BEEF-vdW predicts that the tetragonal intermetallic VPt4(101) surface [I4/m] (film thickness 9.8 Å) has a work function of 5.34 eV.

HISS gives the orthorhombic intermetallic HfPdAu2(001) surface [Pmmn] (film thickness 20.0 Å) a work function of 4.57 eV.